First-principles data

ωB97X-D3(BJ) gives the product-side complex in the gas-phase protolytic ligand exchange InCl3 + HBr → InBrCl2 + HCl (total electron spin 0) a r(In–Cl) of the scissile bond of 2.76 Å, a Mayer bond order for the indium–chlorine bond that undergoes cleavage in the reaction of 0.30, a r(H–Br) of the scissile bond of 2.91 Å, a Mayer bond order for the hydrogen–bromine bond that undergoes cleavage in the reaction of 0.02, a separation of the indium and bromine atoms between which the reaction forms a bond of 2.44 Å and a Mayer bond index of the In-Br bond that the reaction creates of 0.98.